Q: What does a hydrogen-like model (on r2SCAN's band mass) give for interstitial H in SnTaO3 (space group C2) (remark: a hydrogen-like estimate)?
A: The donor CTL below the CB minimum is 0.00 eV and the ionisation energy of the defect's deepest level with respect to the closer band edge is 0.00 eV.

Task: estimate the a hydrogen-like model (on r2SCAN+rVV10's band mass) result for an Ag_i center in SnAg2Te2S (space group Cmc21, #36) (remark: a hydrogen-like estimate).
Answer: donor CTL below the CB minimum 0.01 eV and ionisation energy of the defect's deepest level with respect to the closer band edge 0.01 eV

Q: What does a hydrogen-like model (on r2SCAN+rVV10's band mass) give for a Na_i center in ordered In0.875Al0.125Sb (space group F-43m, #216) (remark: a hydrogen-like estimate)?
A: The donor CTL below the CB minimum is 0.00 eV and the ionisation energy of the defect's deepest level with respect to the closer band edge is 0.00 eV.

Q: What does r2SCAN, against HSE06's band edges give for a Cr_Ge center in cubic perovskite strontium germanate?
A: The donor CTL below the CB minimum is 0.90 eV, the acceptor ionization energy is 1.81 eV and the ionisation energy of the defect's deepest level with respect to the closer band edge is 0.90 eV.

Q: What does r2SCAN, against HSE06's band edges give for interstitial C in LiNbO3-type ZnSnO3 (space group R3c)?
A: The donor CTL below the CB minimum is 0.11 eV and the ionisation energy of the defect's deepest level with respect to the closer band edge is 0.25 eV.

Q: What does r2SCAN+rVV10, against HSE06's band edges give for a F_i center in ordered Hg0.5Cd0.5Te (space group P-4m2, #115)?
A: The donor CTL below the CB minimum is 0.67 eV, the acceptor ionization energy is 0.05 eV and the ionisation energy of the defect's deepest level with respect to the closer band edge is 0.05 eV.

Task: estimate the r2SCAN, against HSE06's band edges result for a Cl_i center in ordered In1.5Ga0.5O3 (space group Ia-3, #206).
Answer: donor CTL below the CB minimum 1.14 eV, acceptor ionization energy 2.09 eV and ionisation energy of the defect's deepest level with respect to the closer band edge 1.14 eV

Task: estimate the a hydrogen-like model (on r2SCAN's band mass) result for interstitial Cd in PdSe2 (space group C2/c) (remark: a hydrogen-like estimate).
Answer: donor CTL below the CB minimum 0.01 eV and ionisation energy of the defect's deepest level with respect to the closer band edge 0.02 eV

Q: What does r2SCAN, against HSE06's band edges give for Ge on Si's site in Si2ON2 (space group Cmc21)?
A: The donor CTL below the CB minimum is 6.25 eV, the acceptor ionization energy is 5.27 eV and the ionisation energy of the defect's deepest level with respect to the closer band edge is 1.33 eV.

Task: estimate the r2SCAN, against HSE06's band edges result for Au on Si's site in 2H-SiC (space group P63mc).
Answer: donor CTL below the CB minimum 2.44 eV, acceptor ionization energy 1.70 eV and ionisation energy of the defect's deepest level with respect to the closer band edge 1.46 eV

Task: estimate the a hydrogen-like model (on r2SCAN's band mass) result for a Li_i center in ordered In1.5Al0.5O3 (space group R-3, #148) (remark: a hydrogen-like estimate).
Answer: donor CTL below the CB minimum 0.03 eV and ionisation energy of the defect's deepest level with respect to the closer band edge 0.03 eV

Q: What does r2SCAN+rVV10, against HSE06's band edges give for an Ag_In center in InCdPSe (space group R3m, #160)?
A: The donor CTL below the CB minimum is 1.17 eV, the acceptor ionization energy is 0.31 eV and the ionisation energy of the defect's deepest level with respect to the closer band edge is 0.61 eV.

Task: estimate the r2SCAN, against HSE06's band edges result for a F_i center in barium aluminum oxide (BaAl4O7) (space group Pnma, #62).
Answer: donor CTL below the CB minimum 4.60 eV, acceptor ionization energy 1.43 eV and ionisation energy of the defect's deepest level with respect to the closer band edge 1.43 eV

Q: What does a hydrogen-like model (on r2SCAN+rVV10's band mass) give for a Na_i center in CuAg2PTe4 (space group I-4, #82) (remark: a hydrogen-like estimate)?
A: The donor CTL below the CB minimum is 0.02 eV and the ionisation energy of the defect's deepest level with respect to the closer band edge is 0.02 eV.

Task: estimate the r2SCAN, against HSE06's band edges result for Pd on Ga's site in wurtzite GaN (space group P63mc).
Answer: donor CTL below the CB minimum 2.41 eV, acceptor ionization energy 2.27 eV and ionisation energy of the defect's deepest level with respect to the closer band edge 0.93 eV

Q: What does r2SCAN, against HSE06's band edges give for an Ag_In center in zinc indium tin oxide (ZnIn2SnO6) (space group R3, #146)?
A: The donor CTL below the CB minimum is 1.63 eV, the acceptor ionization energy is 2.34 eV and the ionisation energy of the defect's deepest level with respect to the closer band edge is 1.34 eV.

Q: What does r2SCAN+rVV10, against HSE06's band edges give for an Al_Ge center in Ge4Se9 (space group Pca21, #29)?
A: The donor CTL below the CB minimum is 2.04 eV, the acceptor ionization energy is 0.49 eV, the ionisation energy of the defect's deepest level with respect to the closer band edge is 0.49 eV, the defect-related photoluminescence (PL) peak energy is 1.36 eV and the classical capture barrier is 1.07 eV.

Q: What does r2SCAN, against HSE06's band edges give for a Li_i center in scandium iridium oxide (Sc3IrO6) (space group R-3, #148)?
A: The donor CTL below the CB minimum is 1.34 eV, the acceptor ionization energy is 2.63 eV and the ionisation energy of the defect's deepest level with respect to the closer band edge is 1.34 eV.

Q: What does r2SCAN+rVV10, against HSE06's band edges give for interstitial Li in CsBiHgSe3 (space group Cmcm)?
A: The donor CTL below the CB minimum is 0.02 eV, the acceptor ionization energy is 1.68 eV and the ionisation energy of the defect's deepest level with respect to the closer band edge is 0.02 eV.

Task: estimate the r2SCAN, against HSE06's band edges result for a Sc_i center in LuAP (LuAlO3) (space group Pnma, #62).
Answer: donor CTL below the CB minimum 1.41 eV, acceptor ionization energy 6.34 eV and ionisation energy of the defect's deepest level with respect to the closer band edge 3.72 eV

Q: What does r2SCAN+rVV10, against HSE06's band edges give for a N_S center in Ba3SiS5 (space group Pnma, #62)?
A: The donor CTL below the CB minimum is 2.63 eV, the acceptor ionization energy is 1.19 eV and the ionisation energy of the defect's deepest level with respect to the closer band edge is 1.19 eV.

Task: estimate the a hydrogen-like model (on r2SCAN's band mass) result for a Mg_i center in sphalerite-type cadmium selenide (remark: a hydrogen-like estimate).
Answer: donor CTL below the CB minimum 0.01 eV and ionisation energy of the defect's deepest level with respect to the closer band edge 0.06 eV

Q: What does r2SCAN, against HSE06's band edges give for a Na_i center in wolframite-type indium tantalate?
A: The donor CTL below the CB minimum is 0.59 eV and the ionisation energy of the defect's deepest level with respect to the closer band edge is 0.59 eV.

Task: estimate the r2SCAN, against HSE06's band edges result for Cl on S's site in tetragonal SiS2 (space group I-42d).
Answer: donor CTL below the CB minimum 1.56 eV, acceptor ionization energy 3.11 eV and ionisation energy of the defect's deepest level with respect to the closer band edge 1.56 eV